DFT results

PBEsol (partly with r²SCAN force constants) + T-matrix and Boltzmann transport predicts that W on In's site in ZnInGaO4 (space group R3m) (ordered model, charge +2, 1 unpaired electron, no free-carrier scattering, 1e20 defects/cm³, averaged over directions) (remark: the same calculation in r2SCAN missed its lab check on dopants that give free carriers; the defect's scattering is probably a little low; leaves out scattering by the defect's spin or reorientation; the change in the bonds probably reaches beyond the atoms calculated; the real, disordered material conducts heat much less well; sensitive to a small gap between the defect's levels) has a lattice thermal conductivity at 300 K (with only the defect's force-constant change) of 17.1 W/(m K).